Within r2SCAN meta-GGA, a (010) slab of N40RhSi29 in #6 is found to have a surface energy γ of 2.45 J m-2.